DFT results

With r2SCAN with spin–orbit coupling, we obtain for V2CrIr2CuAl2 [P-4m2] a Cr orbital moment for magnetization along the c axis of 0.039 μB, an orbital contribution to the V magnetic moment with spins oriented along the a axis of 0.005 μB and an orbital contribution to the Cr magnetic moment with spins oriented along the a axis of 0.020 μB.

With r2SCAN with spin–orbit coupling, we obtain for CrZrSe3 [R-3, rhombohedral] a Cr orbital moment for magnetization along the c axis of -0.002 μB, a Zr orbital moment for magnetization along the c axis of -0.020 μB, an orbital contribution to the Cr magnetic moment with spins oriented along the a axis of -0.001 μB and an orbital contribution to the Zr magnetic moment with spins oriented along the a axis of -0.012 μB.

Calculations on Fe2Co [I4/mmm, tetragonal] with r2SCAN with spin–orbit coupling yield a Fe orbital moment for magnetization along the c axis of 0.053 μB, a Co orbital moment for magnetization along the c axis of 0.067 μB and an orbital contribution to the Fe magnetic moment with spins oriented along the a axis of 0.052 μB.

With r2SCAN with spin–orbit coupling, we obtain for NbNiZn2 [I4/mmm, tetragonal] a Nb orbital moment for magnetization along the c axis of -0.001 μB and an orbital contribution to the Nb magnetic moment with spins oriented along the a axis of 0.002 μB.

Calculations on FeRu2Ir9 [P4/mmm, tetragonal] with r2SCAN with spin–orbit coupling yield a Ru orbital moment for magnetization along the c axis of 0.007 μB.

Calculations on LiCrGeS3 [P2_1/m, monoclinic] with r2SCAN with spin–orbit coupling yield a Cr orbital moment for magnetization along the b axis of -0.016 μB and an orbital moment μ_L of Cr for spins parallel to [1 0 0.16] of -0.016 μB.

Calculations on HfCoIrGa [F-43m, cubic] with r2SCAN with spin–orbit coupling yield a Co orbital moment for magnetization along the c axis of 0.046 μB, an Ir orbital moment for magnetization along the c axis of 0.027 μB and an orbital contribution to the Ir magnetic moment with spins oriented along the a axis of 0.009 μB.

Calculations on ScHfFeIr [F-43m, cubic] with r2SCAN with spin–orbit coupling yield a Fe orbital moment for magnetization along the c axis of 0.007 μB, an Ir orbital moment for magnetization along the c axis of 0.018 μB, an orbital contribution to the Fe magnetic moment with spins oriented along the a axis of 0.013 μB and an orbital contribution to the Ir magnetic moment with spins oriented along the a axis of 0.012 μB.

Calculations on Zr8Co2IrCu [C222, orthorhombic] with r2SCAN with spin–orbit coupling yield an Ir orbital moment for magnetization along the c axis of 0.006 μB and an Ir orbital moment for magnetization along the b axis of 0.004 μB.

With r2SCAN with spin–orbit coupling, we obtain for Ti5CrFe4 [P4/mmm, tetragonal] a Cr orbital moment for magnetization along the c axis of -0.009 μB and an orbital contribution to the Cr magnetic moment with spins oriented along the a axis of -0.009 μB.

Calculations on Fe2Rh5Pd [I4/mmm] with r2SCAN with spin–orbit coupling yield a Fe orbital moment for magnetization along the c axis of 0.056 μB, a Pd orbital moment for magnetization along the c axis of 0.014 μB, an orbital contribution to the Fe magnetic moment with spins oriented along the a axis of 0.059 μB and an orbital contribution to the Pd magnetic moment with spins oriented along the a axis of 0.012 μB.

With r2SCAN with spin–orbit coupling, we obtain for MnFeAlB2 [Amm2, orthorhombic] a Mn orbital moment for magnetization along the c axis of 0.006 μB, a Fe orbital moment for magnetization along the c axis of 0.024 μB, a Mn orbital moment for magnetization along the b axis of 0.009 μB and a Fe orbital moment for magnetization along the b axis of 0.034 μB.

With r2SCAN with spin–orbit coupling, we obtain for FeRh2Ir5 [I4/mmm, tetragonal] an orbital moment μ_L of Fe for spins parallel to [0 −0.63 1] of 0.090 μB and an orbital moment μ_L of Rh for spins parallel to [0 −0.63 1] of -0.005 μB.

With r2SCAN with spin–orbit coupling, we obtain for Sc3CrAl3Si2 [P-62m, hexagonal] an orbital contribution to the Sc magnetic moment with spins oriented along the a axis of -0.002 μB, an orbital contribution to the Cr magnetic moment with spins oriented along the a axis of -0.003 μB, a Sc orbital moment for magnetization along the c axis of -0.002 μB and a Cr orbital moment for magnetization along the c axis of -0.009 μB.

Calculations on La2Fe2C3 [C2/m, monoclinic] with r2SCAN with spin–orbit coupling yield an orbital moment μ_L of La for spins parallel to [−0.10 0 1] of -0.004 μB, an orbital moment μ_L of Fe for spins parallel to [−0.10 0 1] of 0.023 μB, an orbital moment μ_L of La for spins parallel to [1 0 0.71] of 0.003 μB and an orbital moment μ_L of Fe for spins parallel to [1 0 0.71] of 0.037 μB.

Calculations on CrMn2ZnN [P4/mmm, tetragonal] with r2SCAN with spin–orbit coupling yield a Cr orbital moment for magnetization along the c axis of -0.017 μB, a Mn orbital moment for magnetization along the c axis of 0.008 μB, an orbital contribution to the Cr magnetic moment with spins oriented along the a axis of -0.015 μB and an orbital contribution to the Mn magnetic moment with spins oriented along the a axis of 0.009 μB.